First-principles data

With LAK, we obtain for Ta2SiC (P63/mmc) (remark: doubtful: it includes the strain energy of another functional's geometry) a formation enthalpy of -0.5 eV atom⁻¹.